First-principles data

* wurtzite ZnO in P63mc, complex formed by Ga incorporated on the Zn sublattice and Ag incorporated on the Zn sublattice (GaZn–AgZn), in its lowest form at each charge: HSE06 hybrid DFT (remark: it may have changed its form; not checked against measurements) transition level above the valence band top at -2% biaxial strain in the (001) plane (+1/0) 0.789 eV
* wurtzite AlN in P63mc, complex formed by Y incorporated on the Al sublattice and B incorporated on the Al sublattice (YAl–BAl), in its lowest form at each charge: HSE06 hybrid DFT (remark: it may have changed its form; not checked against measurements) transition level above the valence band top at -2% biaxial strain in the (001) plane (+1/0) 0.937 eV